Calculated properties

Formula, Symmetry, Case, Functional, Remark, Result, lab value
Al2AsGaP2, I-4m2, ε_biax = +3% in the (001) plane, PBEsol+D3(BJ), -, strain energy Es 13.51 meV/atom; avg. in-plane stress (+ = tension) 3.384 GPa, -
copper zinc germanide CuZn2Ge, Pmm2, -, r²SCAN, -, formation energy 0.17 eV/atom, -
ScNb4Cu intermetallic, P4/mmm, -, PET-MAD-S 1.6 (machine-learned potential), -, formation energy 0.15 eV/atom, -
CF2Sc2, R-3m, "(0001) plane strained biaxially by +2.25%, remaining dimensions unchanged", rVV10, -, frequency of the lowest Γ-point optical mode (negative values denote imaginary frequencies) 158.1 cm-1, -
Co4HfNbSi4, Cmmm, -, HSE06, -, computed bandgap energy 0.00 eV, -
KLi2Sb, R-3m, -, LDA, -, mh* (harmonic average over directions) 0.265 m_0, -
Ru2CuAl3 intermetallic, Cmmm, -, r²SCAN, -, cell volume per atom 13.1 Å³ per atom, -
hexagonal GePd2, -, ε_biax = +1% in the (0001) plane, SOGGA11, -, density of states N(E) averaged over approximately EF ± 0.2 eV 0.259 states/eV per atom; strain energy Es 1.081 meV/atom; avg. in-plane stress (+ = tension) 1.309 GPa, -
beryllia, P42/mnm, at 10 GPa, PBEsol, -, computed smallest direct gap 7.492 eV, "BeO (wurtzite, P63mc) at ambient pressure: band gap 10.59 eV"
indium gallium aluminum phosphide InGa3Al3P7, R3m, -, LDA, doubtful, conduction-band effective mass 0.12 m_0, -
In3GaAlN5, R3m, +3% biaxial strain in the (10-10) plane, HSE06, -, computed bandgap energy 0.95 eV, -
AsCs2LiNa3P, Pm, -, WC, -, mh* (harmonic average over directions) 0.982 m_0; formation energy referenced to the Pm phases of Cs2Na3LiAs2 and Cs2Na3LiP2 2.081 meV/atom, -
indium aluminum selenide InAlSe2, Pnma, -, PBEsol, -, computed smallest direct gap 1.133 eV, -
SnGe3O8, Immm, -, HSE06, -, computed bandgap energy 3.28 eV, -
cadmium mercury zinc selenide CdHg2Zn2Se5, I-4m2, -, vdW-DF-cx, -, cell volume per atom 26.2 Å³ per atom, -
cesium indium selenide CsInSe, C2/m, -, AM05, -, formation energy -0.70 eV/atom, -